{"compound": "ordered Ga₀.₅Al₀.₂₅In₀.₂₅Sb", "space_group": "#6", "method": "DFT-r2SCAN", "remark": "doubtful: it includes the strain energy of another functional's geometry", "ΔH_mix relative to GaAlSb₂ (R3m) and GaInSb₂ (R3m) [meV/atom]": 2.990}